DFT results

## Ag at the symmetric tilt GB in hcp Ru with boundary plane (20-21) and tilt axis [1-210], substituting for Ru, 4.18 solute atoms per nm²
DFT-r2SCAN results
min. Ag-Ag interatomic distance, d_min: 2.70 Å
minimum Ag–Ru separation: 2.72 Å
QTAIM (Bader) atomic charge of the Ag solute: -0.06 e
expansion normal to the boundary relative to the clean boundary: 0.10 Å

## β-Si3N4(0001) with 6.0 NH2/nm² and 6.0 NH/nm², band of the symmetric N-H stretch of weakly hydrogen-bonded NH2 bonded to Si (4 modes per cell) at the reacting site before the step N-H* + HfCl4 → N-HfCl3* + HCl, 1.5 nm² cell
rev-vdW-DF2 results
remark: not checked against measurements
infrared intensity I_⊥ (per cell, field perpendicular to the surface plane): 0.2 km/mol

## Si0.5Ge0.5(100)-p(2×2) (clean, buckled dimers), one impact of a neutral 15 eV Ar atom, incident along the normal, aimed at a point 0.1 Å from the highest Si atom, on a line that passes 0.10 Å from Si 0.9 Å below the top and 1.97 Å from Ge 3.1 Å below the top, slab at 0 K
r2SCAN molecular dynamics results
remark: not checked against measurements; one trajectory, not a mean
kinetic energy of the reflected argon atom: 1.98 eV
E_out/E_in for reflected Ar: 13.2 %
angle of emergence of the backscattered Ar from the normal: 35 °
angular deflection of the scattered argon from its initial direction: 145 °

## tetragonal strontium titanate, Hg atom occupying a Ti lattice site (Hg_Ti), charge -1, spin 1/2, about C1 symmetry, nucleus: Ti with 6 O at 1.86 to 2.03 Å, 3.95 Å from the atom with the most spin
DD-PBE0 on HSE06 geometries results
remark: this charge is never the stable one; some of the distortion may be the host's own
isotropic HFCC of titanium-47: -8.20 MHz
axial component of the ⁴⁷Ti hyperfine tensor, (A∥ − a_iso)/2: -1.64 MHz
⁴⁷Ti QCC: -16.8 MHz
spin-up minus spin-down electron count in the atom's Voronoi cell: 0.014 electrons